Crystal & Case & Functional & Remark & Binding energy E_b (energy released on pairing) for S_O•••• + Si_Hf× -> (S_O–Si_Hf)•••• [eV] \\
\hline
monoclinic hafnia & nearest-neighbor S_O–Si_Hf pair & HSE & S_O–Si_Hf(+4) has rearranged away from the named sites; a level of S_O–Si_Hf may be missing & 3.62 \\